First-principles data

Rb2K2Sr3CaSb4 (Fmm2) was studied in HSE06 (remark: doubtful: it includes the strain energy of another functional's geometry), where its energy of mixing from RbKCa2Sb2 and RbKSr2Sb2 in the P4mm structure equals 2.097 meV/atom.